First-principles data

compound, symmetry, case, method, remark, result
the gas-phase abstraction Mo(PhEt)2 + H → Mo(cyclo[C(CH2CH2)CHCHCHCHCH])(PhEt) + H2, -, PhEt: ethylbenzene, ωB97X-D3(BJ), -, reaction entropy change ΔS at 298 K and a pressure of 1 bar 30.7 J/(mol K); ZPE correction to ΔH_rxn -12.7 kJ mol⁻¹
an O vacancy in amorphous InGaZnO4 of low density (4.75 g/cm³), -, 168-atom sample no. 7, DD-PBE0, a learned potential made the glass; not checked against measurements, E_C − ε(+2/0) with each charge state at its lowest-energy site 0.84 eV
the reaction CH3C(O)O* → CH2C(O)O* + H* on Ni(111), -, -, harmonic transition-state theory on r2SCAN+rVV10//rev-vdW-DF2, the same calculation in rev-vdW-DF2 missed its lab check on barriers, log10 k_f(200 °C) in s⁻¹ 0.4; log10 k_f(300 °C) in s⁻¹ 2.5; log10 k_f(400 °C) in s⁻¹ 3.9; base-10 logarithm of the per-site reverse rate constant in s⁻¹ at 300 °C and unit coverages 6.7
clean copper (111) surface, -, "reaction HfCp(NMe2)3 → C11H22HfN3* + H* (by C-H scission; HfCp(NMe2)3 = (cyclopentadienyl)tris(dimethylamido)hafnium) at a full inhibitor layer of CF3COOH (bound by CF3COOH → C2O2F3* + ½ H2; 6.1 per nm²), simulation cell cross-section 1.48 nm²", r2SCAN+rVV10, "a surface atom is drawn up, over an unknown barrier; an unconfirmed saddle; the inhibitors move aside, over an unknown barrier", reacting C–H bond distance at the saddle point 1.97 Å; reacting H–Cu bond distance at the saddle point 1.45 Å; reacting C–Cu bond distance at the saddle point 2.11 Å
amorphous In-Zn oxide (In:Zn = 1:5), -, "O atom (bonded to 5 Zn; to 1 In and 3 Zn without the defect; 2.54 Å from the defect) at interstitial H (charge -1; as H on metal; nearest metals Zn at 1.7 Å, Zn at 1.9 Å, In at 2.5 Å, Zn at 2.6 Å and Zn at 2.7 Å)", r2SCAN, "such values missed their lab check; a learned potential made the glass; usually not the lowest form at this charge; the sign means little, as η is near 1", ¹⁷O quadrupole coupling C_Q (eQV_zz/h) -1.08 MHz; EFG asymmetry parameter η 0.98
elementary step Al(C2H5)Cl* → Al(C2H5)* + Cl* on the Al-terminated (110) surface of γ-TiAl, -, -, harmonic transition-state theory on rev-vdW-DF2, this method missed its lab check on barriers, log10 k_f(200 °C) in s⁻¹ 10.7; log10 k_f(300 °C) in s⁻¹ 11.0; log10 k_f(400 °C) in s⁻¹ 11.3; base-10 logarithm of the per-site reverse rate constant in s⁻¹ at 300 °C and unit coverages 12.1
yttrium-doped TiO2 anatase with interstitial hydrogen (2 Y in place of Ti and 2 H_int in 8 formula units), -, "most favorable arrangement found, P1 symmetry, no external stress", r2SCAN+rVV10, not checked against measurements; the anatase cell is partly reconstructed, smallest lattice constant 3.597 Å; second-longest lattice constant 3.805 Å; longest lattice parameter 10.919 Å; V/Z 36.84 Å3; maximum displacement from an ideal lattice site 1.45 Å
a vacancy of S beside a vacancy of S across the layer in free-standing monolayer 2H-WS2, -, -, rev-vdW-DF2, not checked against measurements, neutral formation energy referenced to α-S 5.67 eV; neutral defect formation energy (W-rich) 3.18 eV; neutral defect formation energy (S-rich) 5.67 eV
self-trapped holes (a peroxide at charge +2) in amorphous In-Ga-Zn oxide (In:Ga:Zn = 3:1:1), -, "on atoms within a few Å of an O site at the top of the valence band, originally bonded to Ga at 1.83 Å, Zn at 2.03 Å, In at 2.10 Å, Fermi level at the conduction band minimum, against the perfect film", HSE06 (relaxed in HSE06), "a learned potential made the glass; not checked against measurements, and a related check on crystals missed; one site in one model", E_f (q = +2) 3.05 eV; E_f (q = +1) 1.59 eV
α-quartz silica, -, "copper at an interstitial site, charge 0, spin 1/2, about C2 symmetry, nucleus: O with 2 Si at 1.62 Å, 4.57 Å from the atom with the most spin, mean of 2 alike", r2SCAN on HSE06 geometries, this charge is never the stable one; in a test radical the isotropic part was over 25% off the all-electron value, isotropic ¹⁷O hyperfine constant A_iso -5.51 MHz; ¹⁷O anisotropic HFCC A_aniso (A∥ = A_iso + 2A_aniso) -1.27 MHz
gas-phase reaction V(NEtMe)4 + NH3 → V(NH2)(NEtMe)3 + HNEtMe, -, -, r2SCAN-D4//PBE0-D3(BJ), not checked against measurements; the barrier from the reactants' complex may be much higher, "enthalpy of activation, ΔH‡, at T = 298 K for a single step, with separated reactants as the zero of enthalpy 55.3 kJ mol⁻¹"
the reaction (EtCp)* → cyclo[C(CHCH3)CHCHCHCH]* + H* on Ru(10-11), -, -, rev-vdW-DF2, this method missed its lab check, barrier height from the adsorbed reactant to the transition state 0.00 eV
reaction Co(tmeda)Cl* + AlH(CH3)2Cl* → Co(tmeda)(CH3)Cl* + AlH(CH3)Cl* on Al/Co-terminated CoAl(110), -, tmeda: tetramethylethylenediamine, r2SCAN+rVV10//rev-vdW-DF2, "the same calculation in rev-vdW-DF2 missed its lab check; the energy of spin polarization is rev-vdW-DF2's; may be too high, as its change with spin is borrowed; only an estimate, as no saddle converged; the slab's lower magnetic state isn't used", reaction barrier referenced to the separately adsorbed reactants 1.16 eV
"silicon (001) (clean, 2x1 reconstruction)", -, "band of the antisymmetric Si-Cl stretch of Cl bonded to Si (one mode per cell) at the reacting site after the step SiH2Cl2(g) → SiHCl2* + H* (at the two atoms of one dimer (bare Ge and bare Ge)), supercell cross-section 2.4 nm²", PBEsol, the product may have lower forms, harmonic vibrational frequency 559 cm^-1
tantalum disilicide, "P6222, #180", copper at the silicon position, RPBE on r2SCAN geometries, not checked against measurements, solution energy of Cu relative to bulk Cu and bulk Si 0.68 eV
bare (001) surface of C54-TiSi2, -, "Si atom (in C3H9Si; bonded to 3 C, and to Si of the surface) of reacted SiMe3Cl (split into C3H9Si (on Si and Ti) and Cl (on Ti)), at a coverage of 0.64/nm²", RPBE ΔSCF on r2SCAN+rVV10 geometries, "not checked against measurements; the thin slab distorts; the surface is metastable, as it has a lower form; other products may be lower", Si 2p3/2 core-electron binding energy shift (ΔCEBE) from Si attached to 3 C and one Cl in an isolated Si(CH3)3Cl molecule after adding the work function of the surface without adsorbate -3.07 eV
amorphous gallium zinc oxide with an atomic Ga:Zn ratio of 1:2, -, "O atom (bonded to 3 Zn; 3.76 Å from the defect) at an O vacancy holding two H (charge +2; as one H on metal and a hydroxyl; the missing O was bonded to 1 Ga and 3 Zn; nearest metals Ga at 1.9 Å, Zn at 1.9 Å, Zn at 2.1 Å, Zn at 2.8 Å and Zn at 3.3 Å)", r2SCAN, such values missed their lab check; a learned potential made the glass, ¹⁷O quadrupole coupling C_Q (eQV_zz/h) 3.80 MHz; EFG asymmetry parameter η 0.32
gaseous PH2(NEtMe), -, name: (ethylmethylamino)phosphine, ωB97M-V without VV10//ωB97X-D3(BJ), -, dipole moment 1.40 D
gas-phase EI fragmentation pathway TaClBr2 + e⁻ → TaBr2 + Cl⁺ + 2e⁻, -, -, CCSD(T)//ωB97X-D3(BJ), not checked against measurements; a ground state's spin is unsure, thermodynamic threshold energy at 0 K 17.57 eV
one Co adatom on Co(0001) with substitutional Ta at x = 0.25 in the first atomic layer, -, -, RPBE, the added element's arrangement is assumed, "adatom–Co bond length (shortest) at the lowest-barrier diffusion transition state 2.17 Å; transition-state height above the clean surface's topmost atom, for the lowest-barrier hop 1.68 Å; Bader charge at the transition state of the lowest-barrier hop -0.06 e; abs(m_s) of the adatom from Hirshfeld partitioning, saddle point of the lowest-barrier hop 1.84 Bohr magnetons"
gas-phase ion-pair formation e⁻ + Si(NH2)(OMe)2 → Si(NH2)(OMe)⁺ + OCH3⁻ + e⁻, -, -, B2GP-PLYP-D3(BJ)//ωB97X-D3(BJ), not checked against measurements, thermodynamic threshold energy at 0 K 9.55 eV
clean molybdenum (110) surface, -, "reaction SiH3(NiPr2) → SiH3* + NiPr2* (SiH3(NiPr2) = (diisopropylamino)silane), simulation cell cross-section 1.12 nm²", RPBE//r2SCAN+rVV10, r2SCAN+rVV10 missed its lab check on barriers, E_a from the adsorbed state 1.32 eV; apparent activation energy relative to the separated reactants -0.46 eV
"(Sc_Al, V_N) defect pair at the 180° domain wall parallel to (21-30) in hexagonal wurtzite AlN", -, "array of kinks spaced 2.5 cells apart on an IDB*, wall moves as the kinks move, defect of charge +1 with its members at (0.333, 0.667, 0) and (-0.333, 0.333, 0) of the non-polar parent cell, wall area 82 Å²/defect", LDA on r2SCAN+rVV10 geometries, "not checked against measurements; uncorrected for its images' field, which can attract the wall", E_b to the domain wall (positive if attractive) 0.331 eV; abs(ΔE) between the two domains 0.000 eV
hydroxylated m-ZrO2(-111) slab carrying 4.5 bridging OH per nm², -, "reaction MoCl5 → MoCl4* + Cl* at a full inhibitor layer of butylphosphonic acid (bound by BuPO3H2 + OH* → PC4H10O3* + H2O; 4.5 per nm²), less one molecule per cell,, simulation cell cross-section 1.33 nm²", rev-vdW-DF2//r2SCAN+rVV10, "not checked against measurements; a product has no bond to the surface, and might desorb; a surface atom is drawn up, over an unknown barrier; the reference layer relaxed to a lower form", "reaction energy before product desorption, relative to the separated reactants -1.35 eV"
5-layer stack of WSe2 in AbA CaC BcB CaC AcA stacking, -, "stacking sequence read from the bottom up, capital letters denote anions", optB86b-vdW, not checked against measurements, van der Waals gap between the facing atomic planes of layers 1 and 2 from the bottom 3.198 Å; van der Waals gap between the facing atomic planes of layers 2 and 3 from the bottom 3.199 Å; van der Waals gap between the facing atomic planes of layers 3 and 4 from the bottom 3.199 Å; van der Waals gap between the facing atomic planes of layers 4 and 5 from the bottom 3.187 Å
"ionizing electron–W(PF3)2 collision in the gas phase that yields the W(PF3) cation, a neutral PF3 fragment and 2 free electrons", -, -, ωB97M-V//ωB97X-D3(BJ), not checked against measurements, thermodynamic threshold energy at 0 K 8.36 eV
the reaction WCl5* + Si* → WCl4* + SiCl* on W(110), -, -, harmonic transition-state theory on r2SCAN+rVV10//rev-vdW-DF2, "the same calculation in rev-vdW-DF2 missed its lab check on barriers; a lower minimum lies just before the saddle; only an estimate, as no saddle converged", log10 of the forward rate constant in site⁻¹ s⁻¹ at 200 °C and unit coverages 3.5; log10 of the forward rate constant in site⁻¹ s⁻¹ at 300 °C and unit coverages 5.2; log10 of the forward rate constant in site⁻¹ s⁻¹ at 400 °C and unit coverages 6.3
ZrRhGe, "Pnma, #62", "r2SCAN cell and atomic positions, with c > a > b", PBEsol + Boltzmann transport with a constant mean free path, the same calculation in r2SCAN missed its lab check, Hall carrier density at 295 K from the absolute value of the average Hall coefficient 6.78 ×10²² cm⁻³; Hall mobility per nm of mean free path at 295 K 0.547 cm²/Vs
perovskite SrTiO3 with 1 Sc for Ti and 1 interstitial H in 4 formula units, -, "lowest arrangement found, stress-free, space group P1, pseudocubic axes a ≤ b ≤ c", PBEsol, "the same calculation in r2SCAN+rVV10 missed its lab check; the cell is polar, so this may be a frozen ferroelectric's response; omits the quantum motion that keeps real SrTiO3 non-polar", polar soft-mode frequency ω_SM along a 106 cm^-1; soft-mode frequency along the b axis 57 cm^-1; soft-mode frequency (E ∥ c) 182 cm^-1; relative weight of the soft mode in the phonon part of the permittivity (E ∥ a) 0.13; b-axis soft-mode contribution normalized to the b-axis ionic dielectric constant 0.95; relative weight of the soft mode in the phonon part of the permittivity (E ∥ c) 0.21
"NH2/NH-terminated β-Si3N4(0001) (6.0 NH2 nm⁻², 6.0 NH nm⁻²)", -, "reaction N-H* + GaMe3 → N-GaMe2* + CH4 (first ligand exchange), periodic surface cell, 1.50 nm²", ωB97M-V//r2SCAN+rVV10 with a CCSD(T) cluster correction, not checked against measurements, "pre-reaction adsorption energy, negative when bound -1.11 eV; E(separated products) − E(separated reactants) -0.99 eV; reaction energy to the adsorbed product state, referenced to the separated reactants, before desorption -1.15 eV; energy needed to release the adsorbed product into the gas phase 0.16 eV"
gas-phase dissociative ionization e⁻ + Me2O → OCH3⁺ (rearranged) + CH3 + 2 e⁻, -, parent molecule: dimethyl ether, r2SCAN-D4//ωB97X-D3(BJ), -, thermodynamic threshold energy at 0 K 10.58 eV
electron-induced dipolar dissociation of gaseous SeHI into H⁻ and SeI⁺, -, -, CCSD(T)//ωB97X-D3(BJ), not checked against measurements, thermodynamic threshold energy at 0 K 10.99 eV